{"formula": "single V atom on free-standing ML 1H-MoTe2 with one empty Te column", "xc": "r2SCAN+rVV10", "remark": "this method missed its lab check", "E_bind at the most favourable binding site, free-atom reference, positive when bound [eV]": 3.96, "energy of the transition state for crossing the sheet, with the free atom as zero [eV]": -3.18, "ΔE at the most stable site vs. bulk V [eV]": 0.95, "energy at the through-sheet saddle point with respect to bulk vanadium [eV]": 1.74, "ΔE_min (ref. adatom on pristine sheet) [eV]": -2.11, "energy change from an adatom on the pristine sheet to the transition state for crossing the sheet [eV]": -1.33}
{"formula": "wurtzite Al0.75Sc0.25N with Ca on 8.33% of the cation sites and Zr on 8.33% of the cation sites", "case": "stress-free, one quasi-random Al28Sc12Zr4Ca4N48 cell, uniform polarization reversal through the layered hexagonal structure", "xc": "HSE06 on r2SCAN+rVV10 geometries", "remark": "not checked against measurements", "polarization reversal barrier [meV per formula unit]": 79.8}
{"formula": "Nb in place of one Si atom 1.5 Å below the Si-terminated IrSi(011) surface", "case": "axes b < a < c", "xc": "rev-vdW-DF2", "remark": "a whole plane shifted sideways, so it may depend on the slab's size", "vertical position of Nb above the clean surface's outermost atoms [angstrom]": -1.63, "off-centre displacement of the niobium atom [angstrom]": 0.51, "shortest Nb–Ir distance [angstrom]": 2.50, "shortest Nb–Si distance [angstrom]": 2.77, "Bader charge of the niobium atom [e]": 1.44, "largest atomic displacement in the host lattice [angstrom]": 0.56}
{"formula": "amorphous In-Zn-O with In:Zn = 5:1", "case": "In atom (bonded to 5 O; to 6 O without the defect; 2.53 Å from the defect) at an O vacancy holding one H (charge +1; as H on metal; the missing O was bonded to 4 In; nearest metals In at 2.0 Å, In at 2.4 Å, In at 2.5 Å, In at 2.7 Å and Zn at 3.1 Å)", "xc": "HSE06 on r2SCAN geometries", "remark": "such values missed their lab check, which had only other elements; a learned potential made the glass", "¹¹⁵In quadrupolar coupling constant C_Q [MHz]": 355}
{"formula": "orthorhombic O3PbZr", "case": "Fe atom occupying a Zr lattice site", "xc": "r2SCAN meta-GGA", "Fe local moment for q = -3 (PAW sphere) [μB]": 3.33, "Fe local moment for q = -4 (PAW sphere) [μB]": 3.48}
{"formula": "ordered Hf0.5Zr0.5O2", "sg": "Pc", "case": "complex of a N atom occupying an O lattice site and a La atom occupying a Hf lattice site, polar orthorhombic phase, Hf and Zr in alternate (001) planes, charge +2, at a 4-fold site of O, C1 symmetry, atom: the defect's N, with 2 O, 1 Hf, 1 Zr and 1 La as neighbours", "xc": "r2SCAN meta-GGA", "largest eigenvalue of the on-site force-constant matrix (all other atoms held fixed) [eV/Å²]": 31.8, "on-site IFC (intermediate axis, other atoms fixed) [eV/Å²]": 24.0, "on-site force constant along the softest direction (all other atoms fixed) [eV/Å²]": 15.0}
{"formula": "H-covered GaN(0001)", "case": "band of the Ga-H stretch of GaH bonded to three N (2 modes per cell) at the reacting site before the step H* + H* → H2(g) (at two neighbouring top atoms (Ga-H and Ga-H); with H on three top atoms in four), lateral cell size 1.0 nm²", "xc": "rev-vdW-DF2", "⟨d⟩ of the stretching bonds [angstrom]": 1.559}
{"formula": "amorphous InGaZnO_x (In/Ga/Zn molar ratio 1/4/1)", "case": "O atom (bonded to 3 Ga at 1.87 to 2.09 Å), defect-free, melt-quenched sample 4", "xc": "LAK on r2SCAN geometries", "remark": "such values missed their lab check; a learned potential made the glass", "¹⁷O quadrupole coupling constant (C_Q) [MHz]": 4.84}
{"formula": "amorphous InGaZnO_x (In/Ga/Zn molar ratio 1/1/2)", "case": "H atom (neighbours Ga at 1.66 Å (which has 4 O), In at 2.15 Å (4 O); nearest O at 2.37 and 2.50 Å) at an O vacancy with one H 2.2 Å away (charge -1; as H on metal; the missing O was bonded to 2 Ga and 1 Zn; the metals nearest to the vacant site are Ga at 1.6 Å, Zn at 1.7 Å, Ga at 2.7 Å, Zn at 3.1 Å and Zn at 3.2 Å)", "xc": "HSE06 on r2SCAN geometries", "remark": "such values missed their lab check, which had only other elements; a learned potential made the glass; metals trap two of the electrons, and in HSE06 such forms are almost never as stable as charge +1; includes a lasting rearrangement of the glass", "²H quadrupole coupling constant C_Q [MHz]": 0.049, "electric field gradient asymmetry parameter": 0.44}
{"formula": "amorphous Si3N4 at surface coverages of 4.3 nm⁻² for NH2 and 4.3 nm⁻² for NH", "case": "band of the symmetric N-C stretch of CH3 bonded to N (mixed with the rock of CH3 bonded to N; the higher in wavenumber of 2 such; 2 modes per cell) at the reacting site after the step N-H* + Hf(NMe2)4 → N-Hf(NMe2)3* + HNMe2, lateral cell size 1.2 nm²", "xc": "r2SCAN+rVV10", "remark": "not checked against measurements; one small patch, and a learned potential made the glass; the product may have lower forms", "infrared intensity per cell for polarization perpendicular to the surface [km/mol]": 37}
{"formula": "amorphous Ga-Zn-O with Ga:Zn = 1:5", "case": "10 non-hydroxyl O atoms (those within 4 Å of the defect) at interstitial H (charge +1; as a hydroxyl; nearest metals Zn at 2.5 Å, Zn at 2.5 Å, Zn at 2.6 Å, Zn at 2.8 Å and Zn at 2.9 Å)", "xc": "r2SCAN meta-GGA", "remark": "not checked against measurements; a learned potential made the glass; includes a lasting rearrangement of the glass; without the cell's charged background, about 0.2 eV higher per unit of positive charge", "average initial-state O 1s core-level binding energy shift relative to the same atoms in the defect-free structure [eV]": 0.05}
{"formula": "Co", "sg": "Fm-3m", "case": "in tension along [110], other stresses relaxed", "xc": "r2SCAN meta-GGA", "remark": "not checked against measurements; in PBEsol an instability sets in before the peak", "critical engineering strain εc at peak tensile stress [%]": 6.9}
{"formula": "RuAl(110)/Pca2_1-Hf0.5Zr0.5O2(001)/RuAl(110) heterostructure under short-circuit boundary conditions", "case": "8 cation planes thick, ordered alloy, CsCl-type RuAl strained to fit the film, abrupt single-domain model, polarization counted from cubic fluorite, with 1/2 O removed for each outermost cation at its top interface, polarized away from the top interface", "xc": "LDA on r2SCAN+rVV10 geometries", "remark": "not checked against measurements", "internal electric field along the film normal (positive along the polarization) [MV/cm]": 2.1}
{"formula": "wurtzite AlN", "sg": "P63mc", "case": "interstitial Ru, charge +2, no free-carrier scattering, 1e20 defects/cm³, averaged over directions", "xc": "r2SCAN + T-matrix and Boltzmann transport", "remark": "this method missed its lab check on dopants that give free carriers; the defect's scattering is probably a little low", "LTC at room temperature with a 20 nm boundary MFP [W/(m K)]": 24.6, "LTC at room temperature with a 100 nm boundary MFP [W/(m K)]": 45.6, "LTC at room temperature with a 1000 nm boundary MFP [W/(m K)]": 71.7}
{"formula": "a shorted capacitor of tetragonal (P4mm) PbZr0.5Ti0.5O3 (001) between TiN(001) electrodes", "case": "16 cation planes thick, ending in (Zr,Ti)O2 below and PbO above, ordered alloy, rock-salt TiN strained to fit the film, abrupt single-domain model, polarized toward the top interface", "xc": "LDA on r2SCAN+rVV10 geometries", "remark": "the same calculation in HSE06 missed its lab check; the electrode is strained by up to 5.5%; sensitive to spin; a band edge may be pinned at the Fermi level", "EC − EF at the interface that the polarisation points away from [eV]": 0.22, "Φn (P pointing toward the interface) [eV]": 0.20, "depth of the valence-band maximum below the electrode Fermi level (P away from the interface) [eV]": 2.12, "Φp (P pointing toward the interface) [eV]": 2.14}
{"formula": "low quartz (O2Si)", "case": "complex of a Ge atom occupying a Si lattice site and a C atom occupying a Si lattice site, total magnetic moment 1 μB for q = -1 and 0 μB for q = -2", "xc": "HSE06 hybrid DFT", "remark": "one charge is never the lowest (negative U); the same atoms are lower as another defect", "generalized coordinate change ΔQ, charge states -1/-2 [amu^½ Å]": 4.34, "largest atomic displacement between the -1 and -2 charge states [angstrom]": 0.38}
{"formula": "Pt atom dissolved interstitially in amorphous HfO2", "case": "charge state +2, averaged over the lowest-energy site in each cell", "xc": "r2SCAN meta-GGA", "remark": "a learned potential made the glass", "Pt Bader charge [e]": 0.82, "N↑ − N↓ [μB]": 0.0}
{"formula": "amorphous In-Ga-Zn oxide (In:Ga:Zn = 3:1:1)", "case": "O atom (bonded to 4 In; 2.70 Å from the defect) at interstitial H (charge +1; as a hydroxyl; nearest metals In at 2.4 Å, Zn at 2.6 Å, In at 2.6 Å, In at 2.9 Å and Ga at 3.0 Å)", "xc": "r2SCAN meta-GGA", "remark": "such values missed their lab check; a learned potential made the glass", "¹⁷O quadrupole coupling constant (C_Q) [MHz]": -1.97, "electric field gradient asymmetry parameter": 0.87}
{"formula": "cubic ordered AlSb0.125As0.875", "sg": "F-43m", "case": "B interstitial defect, atomically ordered alloy", "xc": "DD-RSH-CAM", "remark": "this charge state isn't settled", "closest boron–aluminum distance, charge state +3 [angstrom]": 2.15, "closest boron–aluminum distance, charge state +1 [angstrom]": 2.07, "closest boron–aluminum distance, charge state -1 [angstrom]": 2.08}
{"formula": "free-standing HfO2 slab (parent phase: polar orthorhombic Pca21, orientation: (111), cation layers: 5)", "case": "Ps ∥ c, surface O²⁻ count +1 on the positive face and −1 on the negative face per 45 Å² cell", "xc": "one-shot HSE06 on r2SCAN+rVV10 orbitals and geometries", "remark": "not checked against measurements", "change in ionization potential relative to the bare film (from the bulk VBM, averaged over both surfaces) [eV]": -1.22}
{"formula": "bare Al(111) substrate", "case": "ordered monolayer of the amine C12H27N (R-NH2 → RNH2*, R = dodecyl), molecular coverage 4.84 nm⁻², 1 per periodic cell", "xc": "r2SCAN+rVV10 on rev-vdW-DF2 geometries", "remark": "this kind of calculation missed its lab check; such changes were mostly too negative; a thicker slab binds a little more weakly", "work function difference (coated minus uncoated) [eV]": -2.90}
{"formula": "initially bare α-MoO3(010), after replacing 5.4 O per nm² by S", "case": "lateral cell area of 1.29 nm²", "xc": "r2SCAN+rVV10", "remark": "the slab may be too thin", "broken backbonds per supercell": 0}
{"formula": "hexagonal Pd2Si", "sg": "P-62m", "case": "Ti diffusing interstitially", "xc": "PBEsol on r2SCAN geometries", "remark": "not checked against measurements", "migration energy along [001] [eV]": 2.60, "upper limit on the migration energy for diffusion in all three dimensions [eV]": 3.77, "solution energy at the highest saddle point, relative to bulk Ti [eV]": 2.82}
{"formula": "diamond cubic Si", "sg": "Fd-3m", "case": "Ga on Si's site next to S on Si's site, charge 0, spin 1/2, about C3v symmetry, nucleus: Ga with 3 Si at 2.38 Å and 1 S at 2.59 Å, part of the defect, 4.0 Å from the atom with the most spin", "xc": "HSE06 hybrid DFT", "remark": "probably depends on the cell's size; the isotropic part lacks core polarization", "smallest-magnitude principal value of the ⁶⁹Ga hyperfine tensor [MHz]": 1.82, "gallium-69 hyperfine parameter along the principal axis of second-strongest coupling [MHz]": 1.82, "⁶⁹Ga principal hyperfine coupling constant (largest in magnitude) [MHz]": 17.3}